DFT results

Within B3LYP, hcp erbium metal (remark: 4f moments left out) is found to have a net spin moment of 0.60 μB per atom. As measured, it has a saturation moment per atom of 8.8 μB (hcp, in strong magnetic field).

Within r2SCAN, Pu3LaCs2O12 (C2/m) is found to have a net spin moment of 0.00 μB per atom.

Cu2CeLaO2S2 (P4mm) was studied in r2SCAN, where its net spin moment equals 0.12 μB per atom.